DFT results

r²SCAN gives orthorhombic NbNiCu [Immm] an interband ε_2 averaged over 800–2500 nm of 32. r²SCAN gives Sc2TiRh5B2 [P4/mbm] an interband ε_2 averaged over 800–2500 nm of 33. r²SCAN gives tetragonal Pd₃Pt₅ [P4/mmm] an interband ε_2 averaged over 800–2500 nm of 53. r²SCAN predicts that orthorhombic Pd₈In₂Ga [Immm] has an interband ε_2 averaged over 800–2500 nm of 39. r²SCAN predicts that orthorhombic La₂Pt₂Cu [Immm] has an interband ε_2 averaged over 800–2500 nm of 30. r²SCAN gives tetragonal Hf₂GeSb₃ [P4̄m2] an interband ε_2 averaged over 800–2500 nm of 22. r²SCAN predicts that tetragonal Ba₂PdGa₃Al₄ [P4̄m2] has an interband ε_2 averaged over 800–2500 nm of 30. r²SCAN predicts that monoclinic SrPd₉Ge₃ [C2/m] has an interband ε_2 averaged over 800–2500 nm of 42. r²SCAN predicts that orthorhombic Ag₂Au₄Zn [Cmmm] has an interband ε_2 averaged over 800–2500 nm of 30. r²SCAN gives orthorhombic Y₄Ge₃Si [Pmm2] an interband ε_2 averaged over 800–2500 nm of 17. r²SCAN predicts that monoclinic PdPt₈Cu₂ [C2/m] has an interband ε_2 averaged over 800–2500 nm of 93. r²SCAN predicts that orthorhombic Y₂Pt₃Si₂ [Pbam] has an interband ε_2 averaged over 800–2500 nm of 13. r²SCAN gives hexagonal Sc₃PdAu₂In₃ [P6̄2m] an interband ε_2 averaged over 800–2500 nm of 25. r²SCAN predicts that MgPd6P [R-3] has an interband ε_2 averaged over 800–2500 nm of 23. r²SCAN predicts that PdRuO4 [Cmmm] has an interband ε_2 averaged over 800–2500 nm of 11. r²SCAN gives Zr4InC2P [P-6m2] an interband ε_2 averaged over 800–2500 nm of 18.